{"formula": "ordered RuCl2.5Br0.5", "sg": "Amm2", "xc": "PBE+D3(BJ)", "density of states within about 0.2 eV of the Fermi level [states/eV per atom]": 0.718}